Calculated properties

When orthorhombic CsAgO [Cmcm, No. 63] is calculated with PBEsol, the magnetic moment is 0.00 μB/atom. We ran r2SCAN on hexagonal ordered LaMg₁.₅Zn₀.₅ [P6₃/mmc, No. 194] (remark: the magnetic order is undecided) and found that its magnetic moment is 0.08 μB/atom.